{"formula": "CoAgCu2Al6", "sg": "P3m1", "case": "(11-20) surface, 4.1 Å film", "xc": "DFT-PBEsol", "work function [eV]": 4.56}
{"formula": "tetragonal PtCuAl4", "sg": "I422", "case": "(100) face, 9.2 Å thick film", "xc": "DFT-PBE", "mean distance to the nearest neighbour [Å]": 2.522, "distance between the film's outermost nuclei [Å]": 7.634, "shortest distance between two atoms [Å]": 2.484}
{"formula": "Ge2BiSbTe5", "sg": "Cm", "xc": "DFT-HSE06", "calculated band gap [eV]": 0.22}
{"formula": "CdSnMoO6", "sg": "P312", "xc": "DFT-PBE", "lattice constant a [Å]": 5.340, "lattice constant c [Å]": 4.852, "density [g/cm³]": 5.863, "mean distance to the nearest neighbour [Å]": 2.005, "shortest distance between two atoms [Å]": 1.940}
{"formula": "trigonal ZrSiC2", "sg": "P3m1", "xc": "DFT (LDA)", "remark": "doubtful: it includes the strain energy of another functional's geometry", "energy of formation [eV per atom]": -0.01}
{"formula": "rhombohedral La2FeAlO6", "sg": "R-3", "case": "(11-20) face, 5.5 Å thick film", "xc": "MACE-MPA-0 (machine-learned potential)", "remark": "not the ground state", "surface energy [J/m²]": 0.86}
{"formula": "monoclinic In2AlPAs2", "sg": "Cm", "case": "neutral vacant phosphorus site, 30-site supercell, all Δμ = 0 relative to the elemental phases", "xc": "MACE-MPA-0 (machine-learned potential)", "defect formation energy [eV]": 2.49}
{"formula": "rhombohedral MoAsI", "sg": "R3m", "case": "two-dimensional crystal, 5L", "xc": "DFT (LDA)", "remark": "doubtful", "work function [eV]": 5.58}